Simulation summary

We ran LAK on HgGaAlS3Se (P1) and found that its CBM effective mass is 0.24 m₀.
We ran MS-B86bl on the (010) facet of Ti2NbVO8 (titanium niobium vanadium oxide) (Imm2, no. 44) (9.8 Å thick) and found that its average DOS within approximately ±0.2 eV of the Fermi level is 0.101 states/eV per atom, its spin polarization near the Fermi level is 97.68 % and its maximum local spin moment is 1.761 μ_B.
We ran DFT (PBEsol) on intermetallic CrPd3Au (C2/c, no. 15) (remark: not the ground state) and found that its V/N is 14.8 Å³ per atom.
When intermetallic Zr6Ru2LiZn3 (I4mm, no. 107) is calculated with r2SCAN meta-GGA, the average DOS within approximately ±0.4 eV of the Fermi level is 0.569 states/eV per atom, the G_H is 53.42 GPa, the E_Hill is 139.8 GPa, the energy of mixing ΔE_mix (reference states: Zr3RuZn2 and Zr3RuLi2, both in space group P4/mmm) is -24.54 meV atom⁻¹, the polycrystalline Poisson's ratio ν (Hill average) is 0.309 and the longitudinal wave speed c_L in a polycrystal is 5.132 km/s.
We ran TM on Nb replacing Mo (Nb_Mo) in intermetallic TiMoNi2Al4 (Pmm2, no. 25) (substituted fraction x = 1/4) and found that its average DOS within approximately ±0.4 eV of the Fermi level is 0.696 states/eV per atom.
We ran DFT (PBEsol) on a (101) surface slab of CaGe3 (calcium germanide) (~13 Å thick, outermost Ge replaced by Sn) and found that its average nearest-neighbour interatomic distance is 2.733 angstrom, its thickness between the outermost atoms is 12.36 angstrom and its nearest-neighbor distance between a substituted site and the rest of the film is 2.817 angstrom.
When a neutral Ga vacancy in Ba4Ag2Ga (R-3m) (28-atom cell) is calculated with OFR2, the average DOS within approximately ±0.4 eV of the Fermi level is 0.842 states/eV per atom.
We ran HSE06 hybrid DFT on Si replacing Al (Si_Al) in La3TiAlS7 (lanthanum titanium aluminum sulfide) (P6_3, no. 173) (substituted fraction x = 1/4) and found that its total spin moment per cell is 7 μ_B and its maximum local spin moment is 1.506 μ_B.
When VNi6Ge6 (P6/mmm) is calculated with DFT (PBEsol), the ΔH_f is -0.32 eV per atom.
We ran HISS on the intermetallic LaPt2Zn2 (100) surface (I4/mmm, no. 139) (4.0 Å thick) (remark: doubtful) and found that its average DOS within approximately ±0.2 eV of the Fermi level is 0.287 states/eV per atom.
When Be replacing Cu (Be_Cu) (site 2 of 3) in Cu2C3S3 (P-1, no. 2) (substituted fraction x = 1/8) is calculated with MS1 (remark: doubtful: it includes the strain energy of another functional's geometry), the substitution energy E_sub is -0.71 eV.
When ZrCoPt2 (I4/mmm) is calculated with r2SCAN meta-GGA, the a-axis length is 3.949 angstrom, the c-axis lattice parameter is 7.977 angstrom, the ρ is 14.42 g cm⁻³, the average nearest-neighbour interatomic distance is 2.792 angstrom and the closest atom–atom distance is 2.792 angstrom.
In experiments on BN (cubic (β), F-43m), the density is 3480 kg/m³. When boron nitride (BN) (Fmm2, no. 42) is calculated with r2SCAN+rVV10, the a-axis length is 2.504 angstrom, the lattice parameter b is 6.532 angstrom, the c-axis lattice parameter is 4.329 angstrom, the ρ is 2.328 g cm⁻³, the average nearest-neighbour interatomic distance is 1.444 angstrom and the mean interatomic distance between nitrogen and its 3 nearest neighbouring atoms is 1.444 angstrom.
We ran PET-OMat-S (machine-learned potential) on intermetallic Pd12Al3Cd (Im-3m, no. 229) (remark: doubtful: the cell and its end members may not have kept one structure) and found that its energy of mixing ΔE_mix (reference states: Pd3Cd and Pd3Al, both in space group Pm-3m) is 8.093 meV atom⁻¹.
When Al substituting for Zn in V2Ir3Zn (P4/mmm) (1 in 4) is calculated with DFT-LDA (remark: doubtful: it includes the strain energy of another functional's geometry), the substitution energy E_sub is -1.35 eV.
We ran MGGAC on the (100) surface of Au5Ag2Al (Pbam) (8.4 Å film) and found that its work function Φ is 4.58 eV.